Calculated properties

amorphous InGaZnO4 of low density (5.24 g/cm³), O atom (bonded to 2 In and 1 Zn; 3.21 Å from the defect) at interstitial H (charge -1; as H on metal; nearest metals Ga at 1.6 Å, Zn at 3.1 Å, Zn at 3.2 Å, Ga at 3.2 Å and Zn at 3.3 Å); r2SCAN (remark: such values missed their lab check; a learned potential made the glass; usually not the lowest form at this charge); ¹⁷O NMR quadrupolar coupling parameter C_Q: 5.07 MHz; quadrupolar asymmetry: 0.47